DFT results

| formula | method | result |
|---|---|---|
| Fm-3m ScS(100) on F-43m GaSb(110) | r²SCAN+rVV10 | shortest distance across the interface 2.77 Å; interface dipole barrier -1.94 eV |
| lutetium oxide (100) (Ia-3) with a gold(111) (Fm-3m) overlayer, fit 3 | r²SCAN+rVV10 | shortest distance across the interface 2.11 Å; interface dipole barrier 1.33 eV |
| lanthanum oxide (0001) (P-3m1) with a lanthanum tristannide (111) (Pm-3m) overlayer | r²SCAN+rVV10 | shortest distance across the interface 2.28 Å; interface dipole barrier 0.224 eV |
| ScAl3N4(010) (Cm) [wurtzite (11-20)] with a tantalum nitride (11-20) (P-6m2) overlayer, fit 2 | r²SCAN+rVV10 | shortest distance across the interface 1.94 Å; interface dipole barrier 1.54 eV |
| potassium tetrachloropalladate(II) (100) (P4/mmm) with a Ta2Te3(20-1) (C2/m) overlayer | r²SCAN+rVV10 | shortest distance across the interface 3.47 Å; interface dipole barrier 0.769 eV |
| Li2PdO2(001) (Immm) with a scandium monoselenide (100) (Fm-3m) overlayer | r²SCAN+rVV10 | shortest distance across the interface 1.85 Å; interface dipole barrier -0.134 eV |
| calcium hydride chloride (001) (P4/nmm) with a copper disulfide (100) (Pa-3) overlayer | r²SCAN+rVV10 | shortest distance across the interface 3.23 Å; interface dipole barrier 0.00232 eV |
| YCuS2(100) (Pnma) with a sodium(110) (Im-3m) overlayer | r²SCAN+rVV10 | shortest distance across the interface 2.69 Å; interface dipole barrier -0.812 eV |
| magnesium orthosilicate (101) (Pnma) with a Ti3AlN(100) (Pm-3m) overlayer | r²SCAN+rVV10 | shortest distance across the interface 1.97 Å; interface dipole barrier 1.89 eV |
| boron phosphide (111)B (F-43m) with a platinum diselenide (0001) (P-3m1) overlayer | r²SCAN+rVV10 | shortest distance across the interface 3.17 Å; interface dipole barrier -0.687 eV |
| Ca4As2O(001) (I4/mmm) with a niobium(100) (Im-3m) overlayer | r²SCAN+rVV10 | shortest distance across the interface 3.03 Å; interface dipole barrier 1.99 eV |
| P4/mmm MnIr(101) on P21/c La2Si2O7(001) | r²SCAN+rVV10 | shortest distance across the interface 1.97 Å; interface dipole barrier 1.48 eV |
| triiron silicide (111) (Fm-3m) with a titanium diselenide (0001) (P-3m1) overlayer | r²SCAN+rVV10 | shortest distance across the interface 2.29 Å |
| barium germanate (001) (P212121) with a zirconium nitride (100) (Fm-3m) overlayer | r²SCAN+rVV10 | shortest distance across the interface 2.21 Å; interface dipole barrier 1.02 eV |
| Fm-3m Ag(100) on P43212 SiO2(100), fit 4 | r²SCAN+rVV10 | shortest distance across the interface 2.15 Å |
| lead zirconate (001) (Pbam) with a ScPt3(110) (Pm-3m) overlayer | r²SCAN+rVV10 | shortest distance across the interface 2.12 Å; interface dipole barrier 1.10 eV |
| boron nitride (110) (F-43m) with a Ti2GaC(10-10) (P63/mmc) overlayer | r²SCAN+rVV10 | shortest distance across the interface 2.05 Å; interface dipole barrier -0.536 eV |
| hafnium oxide (210) (Pca21) with a molybdenum dioxide (100) (P21/c) overlayer, fit 2 | r²SCAN+rVV10 | shortest distance across the interface 2.01 Å; interface dipole barrier -0.0833 eV |
| lead titanate (110) (Pm-3m) with a PZT 50/50 (110) (I4mm) [perovskite (100)] overlayer | r²SCAN+rVV10 | shortest distance across the interface 1.95 Å; interface dipole barrier 0.0430 eV |
| scandium niobate (010) (P2/c) with a zirconium diboride (10-11) (P6/mmm) overlayer | r²SCAN+rVV10 | shortest distance across the interface 1.45 Å; interface dipole barrier 0.207 eV |
| silica(101) (P41212) with a silver gallium sulfide (110) (I-42d) overlayer | r²SCAN+rVV10 | shortest distance across the interface 1.81 Å; interface dipole barrier -1.95 eV |
| Im-3m Nb(110) on Pm-3m CsCl(110) | r²SCAN+rVV10 | shortest distance across the interface 2.67 Å; interface dipole barrier 3.37 eV |
| I4/mmm TiAl3(001) on Fm-3m Tl2PtCl6(110) | r²SCAN+rVV10 | shortest distance across the interface 2.25 Å; interface dipole barrier -1.14 eV |
| Cccm SrGa2Te4(010) on Fd-3m Si(111) | r²SCAN+rVV10 | shortest distance across the interface 2.66 Å |
| silicon(100) (Fd-3m) with a RbO(011) (Immm) overlayer, fit 2 | r²SCAN+rVV10 | shortest distance across the interface 3.49 Å; interface dipole barrier -2.96 eV |
| BaAgP(11-20) (P63/mmc) with a zirconium disilicide (001) (Cmcm) overlayer, fit 4 | r²SCAN+rVV10 | shortest distance across the interface 2.26 Å; interface dipole barrier 1.74 eV |
| BaAl2Te4(100) (P4/nbm) with a PtSn(10-11) (P63/mmc) overlayer | r²SCAN+rVV10 | shortest distance across the interface 2.50 Å; interface dipole barrier 0.563 eV |
| zinc diarsenide (100) (P21/c) with a gold(111) (Fm-3m) overlayer | r²SCAN+rVV10 | shortest distance across the interface 2.47 Å; interface dipole barrier 0.919 eV |
| molybdenum trioxide (100) (Pnma) with a FeCo(110) (Pm-3m) overlayer | r²SCAN+rVV10 | shortest distance across the interface 1.92 Å; interface dipole barrier -1.47 eV |
| yttrium nitride (100) (Fm-3m) with a ZrIr3(100) (Pm-3m) overlayer | r²SCAN+rVV10 | shortest distance across the interface 2.27 Å; interface dipole barrier 1.95 eV |
| silver gallium selenide (101) (I-42d) with a zinc(0001) (P63/mmc) overlayer | r²SCAN+rVV10 | shortest distance across the interface 2.52 Å; interface dipole barrier -0.247 eV |
| P6/mmm LaCu2(10-10) on Fm-3m NaF(100) | r²SCAN+rVV10 | shortest distance across the interface 2.21 Å; interface dipole barrier 1.76 eV |